| formula | space group | case | functional | E$_{form}$ [eV/atom] | experiment |
|---|---|---|---|---|---|
| NbTeSeBr$_{2}$ | P$\bar{1}$, No. 2 | - | r2SCAN+D4 | -0.81 | - |
| platinum telluride Pt$_{9}$Te$_{7}$ | R3m, No. 160 | - | r2SCAN+rVV10 | -0.22 | - |
| orthorhombic Fe$_{2}$W$_{3}$O$_{12}$ | - | - | r2SCAN+U | -2.01 | - |
| Ta$_{8}$Nb$_{3}$Ge$_{3}$C$_{6}$As$_{3}$ | C2/m, No. 12 | - | r2SCAN | -0.56 | - |
| scandium zirconium tantalum carbide Sc$_{6}$Zr$_{2}$Ta$_{2}$C$_{9}$ | P$\bar{1}$, No. 2 | - | r2SCAN | -0.76 | - |
| BP | P6$_{3}$mc, No. 186 | - | HSE06 | -0.49 | BP (cubic, F-43m): formation enthalpy = -27.6 kcal/mol (298 K) |
| KCa$_{14}$B$_{5}$N$_{15}$ | P4/m, No. 83 | - | r2SCAN | -1.16 | - |
| Hf2Sc6NaN9 | #187 | NSP calculation | r2SCAN | -1.98 | - |
| RbCa$_{2}$Th$_{2}$Ti$_{4}$VO$_{16}$ | C2/c, No. 15 | - | r2SCAN | -3.40 | - |
| titanium manganese germanide TiMnGe | P$\bar{6}$2m, No. 189 | - | r2SCAN | -0.58 | - |
| Sc2Te2S | R-3m | - | r2SCAN | -1.59 | - |
| Rb8WMo8Sb6TeO48 | P1 | - | HSEsol | -1.86 | - |
| yttrium carbide Y$_{3}$C | C2/m, No. 12 | - | r2SCAN+D4 | -0.27 | - |
| Ni$_{2}$(Se$_{2}$O$_{7}$)(SeO$_{4}$) | Amm2, No. 38 | - | r2SCAN+U+rVV10 | -0.84 | - |
| Mg$_{2}$AsN$_{3}$ | Cmc2$_{1}$, No. 36 | - | r2SCANh | -0.66 | - |
| copper iron indium selenide Cu$_{2}$FeInSe$_{4}$ | I$\bar{4}$2m, No. 121 | - | r2SCAN+rVV10 | -0.42 | - |
| Ti$_{2}$MoTe$_{2}$S$_{4}$ | R$\bar{3}$m, No. 166 | - | r2SCAN+rVV10 | -1.10 | - |
| CuAsF$_{6}$ | C2/m, No. 12 | - | r2SCAN | -2.01 | - |
| intermetallic Fe$_{2}$Pd$_{2}$PtAl | P2/m, No. 10 | - | r2SCAN | -0.45 | - |
| Ba2Sr4Cr2Ge3WO18 | P-3m1 | - | r2SCAN | -2.62 | - |
| iron ruthenium rhodium germanide FeRuRhGe | F$\bar{4}$3m, No. 216 | - | r2SCAN | -0.32 | - |
| Mg$_{4}$Ta$_{6}$Mo$_{6}$In$_{2}$C$_{9}$ | C2/m, No. 12 | - | r2SCAN | -0.38 | - |
| Ca$_{2}$BN$_{2}$H | Pnma, No. 62 | - | r2SCAN | -1.21 | - |
| Y2Sc3Ru4 | I4/mmm | - | r2SCAN | -0.46 | - |
| intermetallic Rh$_{5}$In$_{4}$Al | Cmmm, No. 65 | - | r2SCAN+rVV10 | -0.62 | - |
| PbBiO$_{2}$(NO$_{3}$) | C222$_{1}$, No. 20 | - | HSE06 | -0.83 | - |
| lanthanum iridium silicide La$_{2}$IrSi$_{3}$ | Fddd, No. 70 | - | r2SCAN+rVV10 | -0.98 | - |
| Hf2HTe | P4/nmm | - | r2SCAN | -0.58 | - |
| GeSO$_{4}$ | Pnma, No. 62 | - | HSE06 | -1.29 | - |
| intermetallic Co$_{5}$Ir$_{2}$Pd$_{8}$ | I4/m, No. 87 | - | r2SCAN | 0.02 | - |
| hafnium niobium molybdenum carbide Hf$_{3}$Nb$_{3}$Mo$_{3}$C$_{8}$ | P31m, No. 157 | - | r2SCAN | -0.61 | - |
| SrCu2O2 | I41/amd | - | r2SCAN | -1.52 | - |